Simulation summary

Crystal; Symmetry; Case; Method; Remark; Result
VMo2NbO8; Cmmm; neutral Mo vacancy, 24-atom cell; MS1; not the ground state; "D(E) averaged from about 0.4 eV below to about 0.4 eV above EF 0.256 states/eV per atom; degree of spin polarisation around EF 54.47 %; total magnetization of the cell 4 Bohr magnetons; maximum spin magnetic moment on a single atom 1.755 Bohr magnetons"
ZnNi4U; #216; Cu on the Ni site (CuNi), 1 in 16; r2SCAN; -; D(E) averaged from about 0.4 eV below to about 0.4 eV above EF 1.261 states/eV per atom
manganese aluminum; #221; Co on the Al site (CoAl), 1 in 16; HSE06; -; "D(E) averaged from about 0.4 eV below to about 0.4 eV above EF 0.301 states/eV per atom; degree of spin polarisation around EF -43.13 %; total magnetization of the cell 59.51 Bohr magnetons; maximum spin magnetic moment on a single atom 3.838 Bohr magnetons"
ScZrSi; P4/nmm; -; r2SCAN+SOC; -; D(E) averaged from about 0.4 eV below to about 0.4 eV above EF 0.690 states/eV per atom
NiPtGe2; #11; -; HSE06; -; D(E) averaged from about 0.4 eV below to about 0.4 eV above EF 0.261 states/eV per atom
Hf2MoRu; P4/mmm; Ni substituting for Ru, 1 in 8; r2SCAN; -; D(E) averaged from about 0.4 eV below to about 0.4 eV above EF 0.841 states/eV per atom
Sn2Cu5Sc; #123; Y on the Sc site (YSc), 1 in 4; PBEsol; -; D(E) averaged from about 0.4 eV below to about 0.4 eV above EF 0.327 states/eV per atom
Zr3HfN4; #187; -; OFR2; -; D(E) averaged from about 0.4 eV below to about 0.4 eV above EF 0.268 states/eV per atom
Ti3InO; Cmcm; neutral In vacancy, 30-atom cell; r2SCAN; -; D(E) averaged from about 0.4 eV below to about 0.4 eV above EF 0.669 states/eV per atom
Pd3Se4; #166; neutral vacant Se site (VSe) (site 1 of 2), 28-atom cell; r2SCAN+rVV10; -; D(E) averaged from about 0.4 eV below to about 0.4 eV above EF 0.468 states/eV per atom
Ru6NbTa; #123; -; PBEsol; -; "D(E) averaged from about 0.4 eV below to about 0.4 eV above EF 1.095 states/eV per atom; mixing enthalpy with respect to Pm-3m NbRu3 and Pm-3m TaRu3 -0.556 meV per atom"
Ni2Y2Si; #12; -; LDA; -; D(E) averaged from about 0.4 eV below to about 0.4 eV above EF 0.717 states/eV per atom
Al5GaFe10; #5; neutral vacant Fe site (VFe) (11-fold site), 32-atom cell; r2SCAN+rVV10; doubtful: the cells may differ in a second way, such as a distortion that only some of them made, so their differences needn't come from the stated change; "D(E) averaged from about 0.4 eV below to about 0.4 eV above EF 0.477 states/eV per atom; degree of spin polarisation around EF -40.39 %; total magnetization of the cell 46.53 Bohr magnetons; maximum spin magnetic moment on a single atom 2.771 Bohr magnetons"
Al6Cu7; #166; -; PBEsol; doubtful; D(E) averaged from about 0.4 eV below to about 0.4 eV above EF 0.309 states/eV per atom
Sn2Ru; #140; Au on the Ru site (AuRu), 1 in 8; mBEEF; -; D(E) averaged from about 0.4 eV below to about 0.4 eV above EF 0.523 states/eV per atom
Al4Zn3Sr2Si; #115; neutral Al interstitial (Al_i), 30-atom cell; HSE06; -; D(E) averaged from about 0.4 eV below to about 0.4 eV above EF 0.263 states/eV per atom
TaSe2; Cm; -; HSE06+D3(BJ); -; D(E) averaged from about 0.4 eV below to about 0.4 eV above EF 0.536 states/eV per atom
MgBa2SbO6; #225; -; HSEsol; -; D(E) averaged from about 0.4 eV below to about 0.4 eV above EF 0.564 states/eV per atom
Ni2MgH3; #64; -; r2SCAN; -; D(E) averaged from about 0.4 eV below to about 0.4 eV above EF 0.259 states/eV per atom
AuSrSbSe3; #11; Na on the Sr site (NaSr), 1 in 4; r2SCAN; -; D(E) averaged from about 0.4 eV below to about 0.4 eV above EF 0.137 states/eV per atom
SrLa2AlO; P4/mmm; neutral Sr-on-Al antisite, 30-atom cell; r2SCAN; -; D(E) averaged from about 0.4 eV below to about 0.4 eV above EF 0.674 states/eV per atom
VMoS2Se2; #187; Bi on the Mo site (Bi_Mo), 1 in 4; rVV10; -; "D(E) averaged from about 0.4 eV below to about 0.4 eV above EF 0.626 states/eV per atom; degree of spin polarisation around EF -17.00 %; total magnetization of the cell 2.965 Bohr magnetons; maximum spin magnetic moment on a single atom 0.711 Bohr magnetons"
ditungsten trinitride; #8; neutral W interstitial (W_i), 30-atom cell; r2SCAN+SOC; doubtful: the average over energy may be far from the value at the Fermi level itself, and can even change the other way; D(E) averaged from about 0.4 eV below to about 0.4 eV above EF 0.195 states/eV per atom
K2VFCl4; P4/mmm; -; r2SCAN; -; "D(E) averaged from about 0.4 eV below to about 0.4 eV above EF 0.330 states/eV per atom; degree of spin polarisation around EF 100 %; maximum spin magnetic moment on a single atom 1.627 Bohr magnetons"
Mg2YAu2; I4/mmm; -; HISS; -; D(E) averaged from about 0.4 eV below to about 0.4 eV above EF 0.431 states/eV per atom
AlGa3N3As; #8; Si on the Ga site (SiGa) (next to 4 N), 5.56% Si; r2SCAN; -; D(E) averaged from about 0.4 eV below to about 0.4 eV above EF 0.050 states/eV per atom
CuMo2Ti3; #123; neutral vacant Mo site (VMo), 24-atom cell; r2SCAN; -; D(E) averaged from about 0.4 eV below to about 0.4 eV above EF 1.088 states/eV per atom
AgTeF6; #225; neutral vacant F site (VF), 32-atom cell; r2SCAN; -; D(E) averaged from about 0.4 eV below to about 0.4 eV above EF 0.152 states/eV per atom
Sc3S4; #2; Cl on the S site (ClS) (4-fold site), 1 in 16; PBEsol; -; D(E) averaged from about 0.4 eV below to about 0.4 eV above EF 0.327 states/eV per atom
tantalum disulfide; #166; -; LDA; -; D(E) averaged from about 0.4 eV below to about 0.4 eV above EF 0.456 states/eV per atom
Ir2TaZr; #123; Au on the Ir site (AuIr), 1 in 16; HSEsol; -; D(E) averaged from about 0.4 eV below to about 0.4 eV above EF 0.518 states/eV per atom
OsScGe; #189; -; LAK; -; D(E) averaged from about 0.4 eV below to about 0.4 eV above EF 0.223 states/eV per atom